Relaxed structures from a DFT study of the reaction O-InEt2* + H2O → O-InEt(OH)* + C2H6 (co-reactant's ligand exchange; following O-H* + InEt3 → O-InEt2* + C2H6; the grafted In is bonded to one O and two OH of the surface) on hydroxylated β-Ga2O3(010), with 5.8 terminal OH and 5.8 bridging OH per nm²

They can include metastable forms and reference structures, such as a clean host or a free molecule. Learned potentials proposed many of the starting structures, and made any amorphous part.

A slab (C4Ga48H43InO89), relaxed in r2SCAN+rVV10 with the first 64 atoms held:
185
Lattice="11.595 0 0 -2.9132 11.8541 0 0 0 27.5" pbc="T T F"
H 0.086 2.013 6
H 5.876 2.017 6.003
H 3.481 5.823 6.08
H 9.279 5.826 6.08
H 0.776 6.104 6.14
H 6.575 6.106 6.142
H 3.143 9.469 6.338
H 8.938 9.467 6.337
O 2.661 6.245 6.366
O 8.458 6.245 6.366
O -0.102 5.953 6.536
O 5.697 5.956 6.538
O 2.764 10.25 6.752
O 8.56 10.249 6.75
O -0.211 1.915 6.909
O 5.583 1.913 6.912
H -0.789 7.461 7.334
H 5.008 7.463 7.335
H 4.661 0.448 7.402
H 10.461 0.448 7.402
H -1.98 11.414 7.382
H 3.818 11.414 7.382
H 4.384 3.201 7.571
H 10.173 3.206 7.567
Ga 0.117 4.928 8.009
Ga 5.914 4.929 8.009
Ga 2.827 6.977 7.999
Ga 8.624 6.977 8
O 1.466 0.061 8.066
O 7.262 0.062 8.067
O -1.32 7.886 8.054
O 4.476 7.888 8.054
O 1.3 11.826 8.138
O 7.098 11.827 8.137
O 1.547 3.789 8.156
O 7.344 3.789 8.156
O 4.306 3.982 8.152
O 10.102 3.982 8.155
O 1.374 8.075 8.206
O 7.172 8.075 8.206
Ga 1.709 9.922 8.244
Ga 7.506 9.922 8.244
Ga 1.116 1.959 8.26
Ga 6.912 1.959 8.261
Ga 2.921 4.041 9.534
Ga 8.717 4.042 9.535
Ga 4.236 1.048 9.644
Ga 10.034 1.049 9.644
O 2.686 2.036 9.598
O 8.483 2.036 9.598
O 0.06 5.902 9.586
O 5.857 5.903 9.587
O 2.857 5.961 9.554
O 8.654 5.961 9.554
Ga -0.03 7.827 9.558
Ga 5.768 7.827 9.558
O 0.17 9.834 9.603
O 5.967 9.835 9.604
Ga -1.381 10.825 9.586
Ga 4.416 10.825 9.586
O 2.834 9.941 9.747
O 8.632 9.941 9.747
O 0.026 1.931 9.768
O 5.823 1.93 9.769
O -1.281 7.883 11.043
O 1.544 3.853 11.139
O 7.331 3.856 11.129
O 4.149 3.996 11.058
O 9.941 3.972 11.053
Ga -0.042 4.827 11.062
Ga 5.761 4.867 11.105
Ga 2.907 6.987 11.085
Ga 8.698 7.021 11.056
O 4.509 7.877 11.057
O 1.338 8.003 11.136
O 7.124 8.013 11.134
O -1.397 11.818 11.15
O 4.391 11.82 11.149
O 4.274 0.039 11.182
O 10.069 0.053 11.191
Ga 1.328 1.875 11.221
Ga 7.12 1.877 11.212
Ga 1.556 9.984 11.205
Ga 7.34 9.991 11.209
O 2.766 2.059 12.645
Ga 2.99 4.05 12.578
Ga 8.752 4.058 12.563
O 0.066 5.884 12.568
O 5.826 5.901 12.627
O 2.848 5.978 12.627
O 8.621 5.969 12.562
Ga -0.088 7.797 12.556
Ga 5.668 7.818 12.594
O 0.103 9.787 12.648
O 5.901 9.806 12.64
Ga 4.338 1.06 12.718
Ga 10.138 1.075 12.731
O 0.159 1.931 12.743
O 5.947 1.932 12.731
O 8.559 2.069 12.65
O 2.722 9.912 12.728
O 8.509 9.947 12.73
Ga -1.469 10.796 12.686
Ga 4.325 10.803 12.692
O 4.254 3.968 14.042
O 10.046 4.033 14.021
O -1.366 7.814 14.005
Ga 0.054 4.875 14.082
Ga 8.634 6.956 14.099
O 4.457 7.914 14.127
O 7.101 7.964 14.115
O 4.285 0.008 14.229
Ga 1.404 1.88 14.246
Ga 7.191 1.912 14.213
O 1.589 3.87 14.195
O 7.391 3.941 14.159
Ga 5.815 4.929 14.211
Ga 2.896 7.002 14.171
O 1.276 7.93 14.179
Ga 1.458 9.934 14.21
Ga 7.257 9.994 14.224
O -1.429 11.82 14.228
O 4.372 11.828 14.224
O 10.09 0.053 14.269
Ga 3.161 3.973 15.542
Ga 8.922 4.012 15.534
Ga -0.306 7.869 15.534
O 2.803 2.097 15.588
O 8.558 2.168 15.578
O 8.597 5.913 15.643
Ga 5.807 7.802 15.561
O 0.075 9.7 15.609
O 5.872 9.738 15.581
O 8.639 9.828 15.624
O 0.053 1.91 15.718
O 5.87 1.988 15.697
O 0.135 5.935 15.65
O 2.736 5.889 15.673
O 5.538 5.935 15.683
O 2.764 9.839 15.698
Ga 4.262 1.012 15.78
Ga 9.987 1.046 15.824
Ga -1.375 10.816 15.769
Ga 4.394 10.776 15.755
H 1.787 5.937 15.926
H -0.085 2.752 16.202
H -0.393 5.434 16.335
H 6.427 1.675 16.437
H 9.089 6.42 16.351
H 2.228 10.16 16.449
H 8.251 9.741 16.533
O 10.347 4.053 16.803
H 7.163 3.946 16.94
O -1.37 7.501 17.009
O 3.878 4.03 17.247
O 4.432 0.061 17.314
O 6.532 7.617 17.265
O 4.303 11.799 17.259
H 1.215 0.62 17.368
H 3.19 7.909 17.357
H -1.836 8.247 17.4
O -1.261 11.614 17.389
O 9.868 0.317 17.471
H 0.62 11.73 17.642
H 8.913 0.254 17.683
H 3.906 3.165 17.666
H 10.074 3.981 17.722
H 3.434 11.722 17.685
H 6.759 8.415 17.762
In 5.474 5.654 17.883
C 7.152 4.275 17.991
H 7.531 10.797 17.98
H 8.041 4.884 18.179
O 7.946 9.908 18.21
C 3.521 8.036 18.392
H 4.338 8.762 18.389
H 8.771 10.164 18.64
H 6.171 2.477 18.736
H 7.923 2.375 18.766
C 7.081 3.061 18.908
H 2.687 8.494 18.939
C 3.946 6.707 19.011
H 3.101 6.017 19.066
H 7.073 3.359 19.959
H 4.303 6.858 20.032

A slab (C4Ga48H43InO89), relaxed in r2SCAN+rVV10 with the first 64 atoms held:
185
Lattice="11.595 0 0 -2.9132 11.8541 0 0 0 27.5" pbc="T T F"
H 0.086 2.013 6
H 5.876 2.017 6.003
H 3.481 5.823 6.08
H 9.279 5.826 6.08
H 0.776 6.104 6.14
H 6.575 6.106 6.142
H 3.143 9.469 6.338
H 8.938 9.467 6.337
O 2.661 6.245 6.366
O 8.458 6.245 6.366
O -0.102 5.953 6.536
O 5.697 5.956 6.538
O 2.764 10.25 6.752
O 8.56 10.249 6.75
O -0.211 1.915 6.909
O 5.583 1.913 6.912
H -0.789 7.461 7.334
H 5.008 7.463 7.335
H 4.661 0.448 7.402
H 10.461 0.448 7.402
H -1.98 11.414 7.382
H 3.818 11.414 7.382
H 4.384 3.201 7.571
H 10.173 3.206 7.567
Ga 0.117 4.928 8.009
Ga 5.914 4.929 8.009
Ga 2.827 6.977 7.999
Ga 8.624 6.977 8
O 1.466 0.061 8.066
O 7.262 0.062 8.067
O -1.32 7.886 8.054
O 4.476 7.888 8.054
O 1.3 11.826 8.138
O 7.098 11.827 8.137
O 1.547 3.789 8.156
O 7.344 3.789 8.156
O 4.306 3.982 8.152
O 10.102 3.982 8.155
O 1.374 8.075 8.206
O 7.172 8.075 8.206
Ga 1.709 9.922 8.244
Ga 7.506 9.922 8.244
Ga 1.116 1.959 8.26
Ga 6.912 1.959 8.261
Ga 2.921 4.041 9.534
Ga 8.717 4.042 9.535
Ga 4.236 1.048 9.644
Ga 10.034 1.049 9.644
O 2.686 2.036 9.598
O 8.483 2.036 9.598
O 0.06 5.902 9.586
O 5.857 5.903 9.587
O 2.857 5.961 9.554
O 8.654 5.961 9.554
Ga -0.03 7.827 9.558
Ga 5.768 7.827 9.558
O 0.17 9.834 9.603
O 5.967 9.835 9.604
Ga -1.381 10.825 9.586
Ga 4.416 10.825 9.586
O 2.834 9.941 9.747
O 8.632 9.941 9.747
O 0.026 1.931 9.768
O 5.823 1.93 9.769
O 1.542 3.863 11.132
O 7.337 3.865 11.13
O 4.151 3.997 11.059
O 9.94 3.985 11.059
Ga -0.043 4.844 11.078
Ga 5.763 4.868 11.11
Ga 2.903 6.995 11.077
Ga 8.698 7.005 11.071
O -1.284 7.876 11.06
O 4.511 7.871 11.056
O 1.332 8.001 11.141
O 7.125 8.002 11.135
O -1.399 11.822 11.144
O 4.395 11.822 11.147
O 4.272 0.038 11.178
O 10.073 0.044 11.182
Ga 1.33 1.883 11.21
Ga 7.122 1.883 11.212
Ga 1.552 9.98 11.202
Ga 7.343 9.982 11.203
O 2.768 2.066 12.629
O 8.559 2.066 12.643
Ga 2.989 4.059 12.575
Ga 8.752 4.061 12.576
O 0.052 5.891 12.597
O 5.839 5.89 12.644
O 2.841 5.981 12.613
O 8.641 5.98 12.597
Ga -0.109 7.801 12.586
Ga 5.677 7.803 12.586
O 0.103 9.783 12.633
O 5.902 9.797 12.625
Ga 4.347 1.082 12.698
Ga 10.137 1.081 12.709
O 0.154 1.944 12.728
O 5.953 1.946 12.726
O 2.725 9.918 12.724
O 8.519 9.92 12.723
Ga -1.468 10.792 12.673
Ga 4.331 10.806 12.689
O 10.039 3.991 14.022
O 4.246 3.994 14.057
Ga 0.03 4.862 14.114
O -1.35 7.836 14.112
O 4.447 7.899 14.105
O 7.107 7.961 14.141
O 4.308 0.041 14.209
O 10.095 0.05 14.229
Ga 1.405 1.878 14.206
Ga 7.212 1.914 14.216
O 1.587 3.871 14.163
O 7.386 3.9 14.168
Ga 5.83 4.922 14.241
Ga 2.886 6.992 14.156
Ga 8.654 6.955 14.152
O 1.29 7.951 14.191
Ga 1.462 9.979 14.193
Ga 7.247 9.984 14.193
O -1.434 11.817 14.202
O 4.372 11.841 14.218
Ga 3.1 3.973 15.519
Ga 5.751 7.814 15.54
O 5.845 9.744 15.516
O 0.073 9.787 15.531
O 2.794 2.09 15.561
O 8.605 2.14 15.618
Ga 8.948 4.001 15.57
O 8.545 5.867 15.63
Ga -0.157 7.882 15.567
O 0.104 1.934 15.75
O 5.874 1.981 15.692
O 0.081 5.907 15.666
O 2.709 5.897 15.657
O 5.572 5.949 15.715
O 2.758 9.872 15.707
O 8.555 9.859 15.711
Ga -1.416 10.805 15.748
Ga 4.257 1.02 15.768
Ga 10.04 1.023 15.803
Ga 4.392 10.801 15.751
H 1.764 5.946 15.933
H -0.483 5.382 16.349
H 0.674 1.545 16.448
H 2.218 10.217 16.447
H 8.003 10.221 16.438
H 6.409 1.801 16.483
H 8.614 6.292 16.58
H 7.017 3.893 16.939
O 10.189 4.282 16.941
H 10.715 3.505 17.155
O 4.413 0.064 17.302
O 3.716 4.048 17.262
O 4.462 11.677 17.335
O -1.406 11.79 17.282
O 7.284 11.841 17.284
O 6.19 7.809 17.377
O -0.507 7.867 17.37
H 3.717 3.189 17.695
H -0.238 8.711 17.746
H 6.403 11.732 17.678
H 0.616 11.79 17.681
H 9.55 7.413 17.839
H 7.936 7.541 17.831
H 5.907 8.618 17.815
H -2.245 11.686 17.752
H 3.596 11.714 17.763
In 5.315 5.594 17.916
O 8.691 6.926 17.892
H 2.245 7.119 17.925
H 3.498 8.351 17.875
C 6.951 4.169 18.002
H 7.87 4.684 18.276
C 2.982 7.644 18.533
H 5.814 2.392 18.613
H 7.56 2.199 18.724
C 6.745 2.92 18.852
C 3.946 6.673 19.21
H 2.425 8.239 19.267
H 3.388 5.928 19.784
H 6.699 3.169 19.914
H 4.584 7.205 19.922

A slab (C4Ga48H43InO89), relaxed in r2SCAN+rVV10 with the first 64 atoms held:
185
Lattice="11.595 0 0 -2.9132 11.8541 0 0 0 27.5" pbc="T T F"
H 0.086 2.013 6
H 5.876 2.017 6.003
H 3.481 5.823 6.08
H 9.279 5.826 6.08
H 0.776 6.104 6.14
H 6.575 6.106 6.142
H 3.143 9.469 6.338
H 8.938 9.467 6.337
O 2.661 6.245 6.366
O 8.458 6.245 6.366
O -0.102 5.953 6.536
O 5.697 5.956 6.538
O 2.764 10.25 6.752
O 8.56 10.249 6.75
O -0.211 1.915 6.909
O 5.583 1.913 6.912
H -0.789 7.461 7.334
H 5.008 7.463 7.335
H 4.661 0.448 7.402
H 10.461 0.448 7.402
H -1.98 11.414 7.382
H 3.818 11.414 7.382
H 4.384 3.201 7.571
H 10.173 3.206 7.567
Ga 0.117 4.928 8.009
Ga 5.914 4.929 8.009
Ga 2.827 6.977 7.999
Ga 8.624 6.977 8
O 1.466 0.061 8.066
O 7.262 0.062 8.067
O -1.32 7.886 8.054
O 4.476 7.888 8.054
O 1.3 11.826 8.138
O 7.098 11.827 8.137
O 1.547 3.789 8.156
O 7.344 3.789 8.156
O 4.306 3.982 8.152
O 10.102 3.982 8.155
O 1.374 8.075 8.206
O 7.172 8.075 8.206
Ga 1.709 9.922 8.244
Ga 7.506 9.922 8.244
Ga 1.116 1.959 8.26
Ga 6.912 1.959 8.261
Ga 2.921 4.041 9.534
Ga 8.717 4.042 9.535
Ga 4.236 1.048 9.644
Ga 10.034 1.049 9.644
O 2.686 2.036 9.598
O 8.483 2.036 9.598
O 0.06 5.902 9.586
O 5.857 5.903 9.587
O 2.857 5.961 9.554
O 8.654 5.961 9.554
Ga -0.03 7.827 9.558
Ga 5.768 7.827 9.558
O 0.17 9.834 9.603
O 5.967 9.835 9.604
Ga -1.381 10.825 9.586
Ga 4.416 10.825 9.586
O 2.834 9.941 9.747
O 8.632 9.941 9.747
O 0.026 1.931 9.768
O 5.823 1.93 9.769
O 1.542 3.862 11.133
O 7.335 3.864 11.126
O 4.152 3.996 11.058
O 9.94 3.981 11.056
Ga -0.043 4.838 11.07
Ga 5.762 4.868 11.109
Ga 2.902 6.994 11.078
Ga 8.698 7.008 11.069
O -1.284 7.878 11.058
O 4.512 7.87 11.058
O 1.332 8.001 11.14
O 7.126 8.005 11.137
O 4.395 11.819 11.148
O 4.273 0.038 11.178
O 10.072 0.046 11.185
Ga 1.328 1.878 11.215
Ga 7.124 1.879 11.209
Ga 1.55 9.981 11.199
Ga 7.347 9.985 11.209
O -1.399 11.818 11.151
O 2.763 2.07 12.633
O 8.557 2.066 12.644
Ga 2.987 4.054 12.572
Ga 8.746 4.059 12.564
O 0.054 5.893 12.582
O 5.841 5.892 12.641
O 2.841 5.977 12.615
O 8.641 5.977 12.593
Ga -0.107 7.805 12.58
Ga 5.679 7.805 12.588
O 0.101 9.785 12.631
O 5.904 9.793 12.634
Ga 4.339 1.086 12.696
Ga 10.138 1.08 12.717
O 0.156 1.939 12.726
O 5.948 1.946 12.719
O 2.726 9.912 12.719
O 8.52 9.925 12.732
Ga -1.468 10.802 12.693
Ga 4.333 10.801 12.689
O 10.038 4.006 14.016
O 4.245 3.996 14.052
Ga 0.034 4.868 14.09
O -1.341 7.818 14.111
O 4.462 7.887 14.116
O 7.122 7.957 14.145
O 4.298 0.045 14.203
O 10.075 0.048 14.236
Ga 1.387 1.877 14.238
Ga 7.186 1.904 14.21
O 1.583 3.875 14.178
O 7.382 3.904 14.156
Ga 5.826 4.922 14.234
Ga 8.661 6.945 14.151
Ga 2.898 6.987 14.159
O 1.299 7.939 14.186
Ga 1.465 9.983 14.184
Ga 7.254 9.988 14.21
O -1.456 11.825 14.231
O 4.362 11.831 14.219
Ga 3.113 3.963 15.521
Ga 8.931 3.974 15.53
Ga 5.785 7.804 15.547
O 5.843 9.728 15.536
O 0.072 9.785 15.498
O 2.787 2.091 15.567
O 8.548 2.133 15.615
O 8.559 5.844 15.632
Ga -0.14 7.898 15.557
O 0.012 1.949 15.654
O 5.85 2 15.683
O 0.089 5.906 15.654
O 2.726 5.893 15.669
O 5.58 5.939 15.718
O 2.752 9.874 15.694
O 8.556 9.88 15.717
Ga 4.244 1.012 15.772
Ga 9.992 1.019 15.814
Ga -1.406 10.815 15.783
Ga 4.39 10.79 15.757
H 1.787 5.947 15.953
H -0.041 2.724 16.242
H -0.44 5.399 16.337
H 2.216 10.226 16.434
H 6.396 1.802 16.463
H 8.02 10.24 16.458
H 8.68 6.248 16.579
O 10.29 4.048 16.857
H 7.11 3.945 17.08
O 4.442 0.059 17.299
O 3.751 4.024 17.257
H 2.93 7.867 17.338
O 4.438 11.694 17.326
O 7.267 11.841 17.285
O 6.346 7.763 17.361
O -0.451 7.865 17.367
O -1.215 11.486 17.444
H 3.76 3.158 17.675
H -0.296 8.748 17.72
H 0.638 11.745 17.661
H 3.559 11.722 17.732
H 6.392 11.725 17.69
H 0.89 0.051 17.76
H 9.96 4.157 17.754
H 9.659 7.344 17.845
H 6.125 8.594 17.796
In 5.288 5.624 17.904
O 8.826 6.809 17.931
H 8.043 7.393 17.884
C 6.924 4.204 18.133
C 3.262 8.017 18.367
H 4.029 8.798 18.351
H 7.799 4.736 18.508
H 5.752 2.41 18.6
H 7.475 2.219 18.87
C 6.651 2.937 18.938
H 2.408 8.43 18.916
C 3.761 6.721 18.995
H 2.937 6.011 19.089
H 6.501 3.164 19.996
H 4.137 6.906 20.005

A slab (C4Ga48H41InO88), relaxed in r2SCAN+rVV10 with the first 64 atoms held:
182
Lattice="11.595 0 0 -2.9132 11.8541 0 0 0 27.5" pbc="T T F"
H 0.086 2.013 6
H 5.876 2.017 6.003
H 3.481 5.823 6.08
H 9.279 5.826 6.08
H 0.776 6.104 6.14
H 6.575 6.106 6.142
H 3.143 9.469 6.338
H 8.938 9.467 6.337
O 2.661 6.245 6.366
O 8.458 6.245 6.366
O -0.102 5.953 6.536
O 5.697 5.956 6.538
O 2.764 10.25 6.752
O 8.56 10.249 6.75
O -0.211 1.915 6.909
O 5.583 1.913 6.912
H -0.789 7.461 7.334
H 5.008 7.463 7.335
H 4.661 0.448 7.402
H 10.461 0.448 7.402
H -1.98 11.414 7.382
H 3.818 11.414 7.382
H 4.384 3.201 7.571
H 10.173 3.206 7.567
Ga 0.117 4.928 8.009
Ga 5.914 4.929 8.009
Ga 2.827 6.977 7.999
Ga 8.624 6.977 8
O 1.466 0.061 8.066
O 7.262 0.062 8.067
O -1.32 7.886 8.054
O 4.476 7.888 8.054
O 1.3 11.826 8.138
O 7.098 11.827 8.137
O 1.547 3.789 8.156
O 7.344 3.789 8.156
O 4.306 3.982 8.152
O 10.102 3.982 8.155
O 1.374 8.075 8.206
O 7.172 8.075 8.206
Ga 1.709 9.922 8.244
Ga 7.506 9.922 8.244
Ga 1.116 1.959 8.26
Ga 6.912 1.959 8.261
Ga 2.921 4.041 9.534
Ga 8.717 4.042 9.535
Ga 4.236 1.048 9.644
Ga 10.034 1.049 9.644
O 2.686 2.036 9.598
O 8.483 2.036 9.598
O 0.06 5.902 9.586
O 5.857 5.903 9.587
O 2.857 5.961 9.554
O 8.654 5.961 9.554
Ga -0.03 7.827 9.558
Ga 5.768 7.827 9.558
O 0.17 9.834 9.603
O 5.967 9.835 9.604
Ga -1.381 10.825 9.586
Ga 4.416 10.825 9.586
O 2.834 9.941 9.747
O 8.632 9.941 9.747
O 0.026 1.931 9.768
O 5.823 1.93 9.769
O -1.284 7.881 11.043
O 1.545 3.855 11.135
O 7.332 3.857 11.132
O 4.151 3.994 11.056
O 9.941 3.975 11.057
Ga -0.041 4.83 11.065
Ga 5.761 4.866 11.105
Ga 2.903 6.992 11.078
Ga 8.697 7.017 11.059
O 4.508 7.875 11.053
O 1.335 8.005 11.137
O 7.125 8.01 11.135
O 4.277 0.041 11.184
O 10.068 0.051 11.186
Ga 1.331 1.873 11.218
Ga 7.117 1.879 11.215
Ga 1.554 9.986 11.208
Ga 7.341 9.99 11.207
O -1.398 11.815 11.154
O 4.391 11.821 11.15
O 2.768 2.058 12.643
Ga 2.989 4.049 12.574
Ga 8.754 4.058 12.569
O 0.056 5.888 12.573
O 5.832 5.898 12.63
O 2.84 5.976 12.614
O 8.618 5.968 12.568
Ga -0.1 7.803 12.559
Ga 5.669 7.814 12.585
O 0.1 9.79 12.646
O 5.897 9.801 12.628
Ga 4.342 1.064 12.721
Ga 10.14 1.084 12.716
O 0.163 1.935 12.734
O 5.948 1.94 12.737
O 8.558 2.075 12.655
O 2.719 9.914 12.734
O 8.511 9.939 12.733
Ga -1.471 10.801 12.699
Ga 4.324 10.804 12.694
O 4.255 3.979 14.04
O 10.037 4.04 14.034
O -1.381 7.828 14.013
Ga 0.051 4.871 14.085
Ga 8.629 6.949 14.109
O 4.447 7.898 14.108
O 7.101 7.965 14.129
O 4.286 0.015 14.234
O 10.071 0.055 14.233
Ga 1.402 1.875 14.246
Ga 7.197 1.912 14.223
O 1.592 3.874 14.182
O 7.396 3.934 14.179
Ga 5.82 4.928 14.217
Ga 2.879 7.003 14.151
O 1.266 7.935 14.178
Ga 1.448 9.944 14.214
Ga 7.245 9.996 14.209
O -1.436 11.814 14.247
O 4.357 11.835 14.224
Ga 3.145 3.974 15.526
Ga 5.766 7.808 15.543
Ga -0.299 7.871 15.531
O 5.839 9.736 15.53
O 2.804 2.104 15.578
O 8.563 2.154 15.616
Ga 8.924 4.01 15.555
O 0.05 9.709 15.587
O 0.026 1.946 15.659
O 5.864 1.989 15.701
O 0.139 5.933 15.651
O 2.745 5.896 15.652
O 5.578 5.936 15.696
O 8.599 5.924 15.663
O 2.75 9.844 15.718
O 8.543 9.909 15.724
Ga 4.251 1.012 15.791
Ga 9.996 1.029 15.806
Ga -1.402 10.815 15.805
Ga 4.38 10.788 15.755
H 1.802 5.949 15.924
H -0.059 2.751 16.204
H -0.39 5.433 16.337
H 9.111 6.435 16.356
H 6.417 1.744 16.464
H 2.214 10.196 16.459
H 8 10.281 16.455
O 10.339 4.07 16.829
H 7.136 3.989 16.909
O -1.363 7.518 17.006
O 3.824 4.054 17.248
O 4.445 0.049 17.312
O 10.164 0.005 17.286
O 6.275 7.724 17.341
O 4.415 11.721 17.311
H -1.779 8.291 17.399
O -1.226 11.534 17.444
H 0.89 0.148 17.719
H 3.792 3.206 17.7
H 10.057 4.058 17.748
H 0.643 11.733 17.677
H 3.543 11.713 17.732
H 6.371 11.738 17.678
H 6.154 8.547 17.823
In 5.405 5.634 17.897
H 3.454 8.255 17.905
C 7.125 4.291 17.968
H 2.278 6.953 17.976
H 8.005 4.908 18.166
C 2.986 7.528 18.576
H 7.905 2.37 18.69
H 6.154 2.48 18.7
C 7.07 3.059 18.862
C 4.012 6.616 19.244
H 2.405 8.097 19.309
H 3.51 5.845 19.833
H 7.083 3.336 19.918
H 4.631 7.191 19.941

A slab (C4Ga48H41InO88), relaxed in r2SCAN+rVV10 with the first 64 atoms held:
182
Lattice="11.595 0 0 -2.9132 11.8541 0 0 0 27.5" pbc="T T F"
H 0.086 2.013 6
H 5.876 2.017 6.003
H 3.481 5.823 6.08
H 9.279 5.826 6.08
H 0.776 6.104 6.14
H 6.575 6.106 6.142
H 3.143 9.469 6.338
H 8.938 9.467 6.337
O 2.661 6.245 6.366
O 8.458 6.245 6.366
O -0.102 5.953 6.536
O 5.697 5.956 6.538
O 2.764 10.25 6.752
O 8.56 10.249 6.75
O -0.211 1.915 6.909
O 5.583 1.913 6.912
H -0.789 7.461 7.334
H 5.008 7.463 7.335
H 4.661 0.448 7.402
H 10.461 0.448 7.402
H -1.98 11.414 7.382
H 3.818 11.414 7.382
H 4.384 3.201 7.571
H 10.173 3.206 7.567
Ga 0.117 4.928 8.009
Ga 5.914 4.929 8.009
Ga 2.827 6.977 7.999
Ga 8.624 6.977 8
O 1.466 0.061 8.066
O 7.262 0.062 8.067
O -1.32 7.886 8.054
O 4.476 7.888 8.054
O 1.3 11.826 8.138
O 7.098 11.827 8.137
O 1.547 3.789 8.156
O 7.344 3.789 8.156
O 4.306 3.982 8.152
O 10.102 3.982 8.155
O 1.374 8.075 8.206
O 7.172 8.075 8.206
Ga 1.709 9.922 8.244
Ga 7.506 9.922 8.244
Ga 1.116 1.959 8.26
Ga 6.912 1.959 8.261
Ga 2.921 4.041 9.534
Ga 8.717 4.042 9.535
Ga 4.236 1.048 9.644
Ga 10.034 1.049 9.644
O 2.686 2.036 9.598
O 8.483 2.036 9.598
O 0.06 5.902 9.586
O 5.857 5.903 9.587
O 2.857 5.961 9.554
O 8.654 5.961 9.554
Ga -0.03 7.827 9.558
Ga 5.768 7.827 9.558
O 0.17 9.834 9.603
O 5.967 9.835 9.604
Ga -1.381 10.825 9.586
Ga 4.416 10.825 9.586
O 2.834 9.941 9.747
O 8.632 9.941 9.747
O 0.026 1.931 9.768
O 5.823 1.93 9.769
O -1.284 7.881 11.043
O 1.545 3.856 11.135
O 7.332 3.857 11.132
O 4.15 3.996 11.058
O 9.942 3.973 11.055
Ga -0.041 4.83 11.064
Ga 5.761 4.866 11.105
Ga 2.904 6.99 11.081
Ga 8.697 7.018 11.058
O 4.507 7.874 11.054
O 1.335 8.004 11.137
O 7.124 8.011 11.134
O 4.277 0.041 11.183
O 10.068 0.05 11.186
Ga 1.332 1.873 11.218
Ga 7.117 1.878 11.215
Ga 1.555 9.986 11.207
Ga 7.342 9.99 11.208
O -1.398 11.815 11.153
O 4.391 11.821 11.15
O 2.768 2.059 12.641
Ga 2.988 4.05 12.576
Ga 8.754 4.056 12.567
O 0.057 5.887 12.572
O 5.833 5.899 12.63
O 2.842 5.977 12.62
O 8.619 5.966 12.565
Ga -0.098 7.802 12.558
Ga 5.667 7.815 12.587
O 0.101 9.789 12.646
O 5.897 9.802 12.631
Ga 4.341 1.065 12.719
Ga 10.141 1.084 12.716
O 0.163 1.935 12.733
O 5.949 1.937 12.737
O 8.558 2.074 12.655
O 2.719 9.914 12.733
O 8.511 9.942 12.733
Ga -1.47 10.801 12.699
Ga 4.323 10.805 12.695
O 4.255 3.978 14.04
O 10.039 4.038 14.031
O -1.38 7.827 14.01
Ga 0.052 4.87 14.083
Ga 8.631 6.947 14.105
O 4.45 7.9 14.115
O 7.107 7.968 14.121
O 4.283 0.015 14.23
O 10.071 0.056 14.235
Ga 1.403 1.876 14.245
Ga 7.196 1.91 14.223
O 1.593 3.875 14.183
O 7.395 3.933 14.178
Ga 5.82 4.926 14.215
Ga 2.884 6.999 14.162
O 1.269 7.933 14.183
Ga 1.447 9.943 14.213
Ga 7.246 9.997 14.209
O -1.436 11.815 14.246
O 4.362 11.833 14.226
Ga 3.152 3.97 15.532
Ga 5.791 7.807 15.543
Ga -0.303 7.87 15.531
O 5.842 9.732 15.542
O 2.803 2.102 15.576
O 8.562 2.155 15.618
Ga 8.926 4.009 15.551
O 0.048 9.708 15.586
O 0.025 1.947 15.659
O 5.866 1.985 15.7
O 0.135 5.933 15.651
O 2.74 5.89 15.668
O 5.568 5.94 15.689
O 8.593 5.918 15.657
O 2.745 9.859 15.711
O 8.544 9.914 15.726
Ga 4.251 1.01 15.788
Ga 9.996 1.03 15.807
Ga -1.4 10.818 15.806
Ga 4.381 10.785 15.759
H 1.794 5.941 15.932
H -0.053 2.75 16.208
H -0.396 5.433 16.336
H 9.1 6.433 16.352
H 6.419 1.733 16.462
H 2.211 10.204 16.456
H 8 10.291 16.454
O 10.332 4.072 16.833
H 7.138 4.005 16.936
O -1.38 7.516 16.996
O 3.864 4.029 17.24
O 10.164 0.004 17.286
O 4.444 0.055 17.314
O 6.422 7.697 17.307
O 4.414 11.733 17.306
H 3.016 7.831 17.375
H -1.826 8.284 17.365
O -1.225 11.537 17.444
H 0.893 0.154 17.718
H 3.862 3.169 17.672
H 10.042 4.069 17.75
H 0.642 11.738 17.678
H 3.544 11.715 17.733
H 6.37 11.739 17.677
H 6.343 8.527 17.786
In 5.412 5.663 17.884
C 7.117 4.31 17.994
H 7.999 4.923 18.197
C 3.358 7.984 18.401
H 4.129 8.76 18.371
H 7.892 2.388 18.712
H 6.141 2.496 18.714
C 7.055 3.075 18.883
C 3.871 6.688 19.024
H 2.514 8.403 18.961
H 3.058 5.964 19.116
H 7.062 3.347 19.941
H 4.248 6.874 20.033
